formula & symmetry & functional & remark & lowest optical phonon at the zone centre (negative if imaginary) [cm⁻¹] \\
\hline
BaPbSn2S4 & C2/m & DFT-PBEsol & - & 49.10 \\
Ti$_2$CuAl & Pmmm & EAM (force field) & doubtful: it relaxed to a cell whose proportions differ from the given one's by over 8% & 106.3 \\
SrMgScCd & P4mm & SevenNet-l3i5 (machine-learned potential) & - & 71.29 \\
Sn$_4$Se$_3$S$_5$ & Cm & MACE-MPA-0+D3(BJ) (machine-learned potential) & - & 61.06 \\
HfSn$_2$Se$_6$ & C2/m & MACE-MPA-0+D3(BJ) (machine-learned potential) & - & 37.24 \\
MnFe$_2$Ni$_9$ & P$\bar{3}$m1 & MEAM (force field) & - & 132.5 \\
Hf$_2$CSi & Imm2 & SevenNet-0 (machine-learned potential) & - & 106.2 \\
Bi$_2$Sb$_4$Te$_9$ & C2/m & PET-OMat-S+D3(BJ) (machine-learned potential) & - & 31.15 \\
HgZn$_4$Se$_4$Te & Imm2 & DFT-PBE & - & 26.22 \\
Ta$_5$WC$_6$ & Cmmm & PET-OMAD-S (machine-learned potential) & - & -66.17 \\
CaHfSi$_2$ & Amm2 & DFT (LDA) & - & 162.7 \\
AlBAsSb & R3m & SevenNet-0 (machine-learned potential) & doubtful: it relaxed to a cell whose proportions differ from the given one's by over 8% & 70.58 \\
Al4GeO8 & C2/m & SevenNet-l3i5 (machine-learned potential) & - & 161.2 \\
Ga$_5$P$_2$As$_2$Sb & I$\bar{4}$m2 & DFT-PBEsol & - & 47.17 \\
Ga$_4$AlSb$_5$ & R3m & DFT-PBE & - & 31.61 \\
Bi$_2$Sb$_2$SeTe$_5$ & P2/m & PET-OMat-S+D3(BJ) (machine-learned potential) & - & 42.30 \\